{"formula": "tetragonal Ba6HgMg", "sg": "#139", "xc": "HSE03", "computed E_g [eV]": 0.00}
{"formula": "hexagonal N6TaW4Zr", "sg": "#187", "xc": "DFT-HSE06", "computed E_g [eV]": 0.00}